Simulation summary

formula & space group & theory & result \\
\hline
Na2ThPuF8 & I-4m2 & r²SCAN & m(Th) 0.10 μ_B; m(Pu) 5.09 μ_B \\
monoclinic YbAg$_3$P$_2$S$_8$ & C2/c, No. 15 & r²SCAN & Fermi-level density of states 0.58 per eV per atom \\
orthorhombic zirconium iridium nitride Zr$_3$IrN & Cmcm, No. 63 & r²SCAN & Fermi-level density of states g(E$_F$) in the presence of SOC 0.47 per eV per atom; cohesive energy including spin-orbit coupling 6.86 eV atom⁻¹ \\
Sr2ZnSbP & Cmc21 & r2SCAN+rVV10 & c-axis electron effective mass 0.40 m₀; m$_e$* along a 0.47 m₀; electron effective mass along b 4.0 m₀ \\